First-principles data

1. K4CdSF4 in I4/mmm: DFT (r2SCAN) magnetic moment 0.00 μB/atom
2. Ba3FeTiN4 in Pnna: DFT (r2SCAN) calculated E_g^dir 0.26 eV
3. Ti4CrMnInAl (11-23) surface in R3m: DFT (r2SCAN) surface energy σ 1.98 J m⁻²
4. Ca3Pm3TlCSbN in P4mm: DFT (r2SCAN) E_form -0.86 eV/atom
5. GaAlS3 in Pnma: hybrid DFT (HSE06) magnetic moment 0.00 μB/atom
6. LaMgNiN3 in C2/m: DFT (r2SCAN) E_form -0.59 eV/atom
7. Rh2GeS5 in P-6m2: r2SCAN+rVV10 E_form -0.29 eV/atom
8. Ge2WO7 in P-1: r2SCAN+rVV10 density 7.35 g/cm^3, decomposition energy ΔE_d (compound minus competing phases) 55 meV/atom, cohesive energy per atom 5.67 eV/atom
9. Cr3Ni2C (111) surface in P4_132: DFT (r2SCAN) surface energy σ 2.44 J m⁻²
10. ScInN in P42/m: DFT (r2SCAN) E_form -0.95 eV/atom
11. Re3N4 (110) surface in I-43d: DFT (r2SCAN) (remark: perhaps lowered by a distortion) surface energy σ 0.53 J m⁻²
12. Bi2V2O7 in Cc: r2SCAN+U maximum atomic magnetic moment μ_max 0.82 Bohr magnetons, μ_0M 0.17 T, lowest energy among non-FM spin configurations, referenced to FM 4 meV per magnetic atom